DFT-HSE06 run on ZrSc3Co8Al4 in Pm-3m (remark: doubtful: the reference from which the result counts may be unsound) finished: excess enthalpy over a mechanical mixture of Pm-3m ZrCo2Al and Pm-3m ScCo2Al = -104.8 meV atom⁻¹